Calculated properties

In1 Sr2 Zn7 in P-4m2 by DFT (r2SCAN) -> formation energy -0.3 eV/atom
NiPtAs4 in P21/c by DFT (r2SCAN) -> formation energy -0.4 eV/atom
Cr1 F6 Mg1 Rb1 in Imma by r2SCAN+U -> formation energy -3.4 eV/atom
Cu6 Ni5 in C2/m by DFT (r2SCAN) -> formation energy 0.1 eV/atom